Computed values

The reaction N-H* + Ti(C5Me5)(OMe)3 → N-Ti(C5Me5)(OMe)2* + MeOH (first ligand exchange) on β-Si3N4(0001) slab with 6.0 NH2 and 6.0 NH surface sites per nm² (1.50 nm² cell) was studied in r2SCAN+rVV10, where its Hirshfeld (stockholder) charge of the reacting H atom in the transition structure equals 0.07 e, its Hirshfeld (stockholder) charge of the reacting Ti atom in the transition structure equals 0.89 e, its Hirshfeld (stockholder) charge of the reacting O atom in the transition structure equals -0.21 e, its vacuum-referenced highest occupied level of the reacted slab once any volatile product has desorbed equals -3.99 eV and its vacuum-referenced LUMO level of the slab after the step and desorption of any gaseous product equals -1.46 eV.
The etch step (*NH)2(*O)SiF + H2O(g) → (*NH)2SiF(OH) + *OH (H2O breaking the Si-O back bond) on amorphous Si2N2O terminated with 1.7 NH2, 3.4 OH and 3.4 NH groups per nm² (at the Si that starts bonded to F at 1.59, O at 1.64, N at 1.69 and N at 1.71 Å, whose 1.64 Å bond breaks, 1.18 nm² cell) was studied in r2SCAN+rVV10 (remark: one patch of a glass that a learned potential made; one site of one small amorphous model; the surface is metastable, as it has a lower form), where its partial atomic charge (Hirshfeld) of the reacting H in the transition structure equals 0.11 e.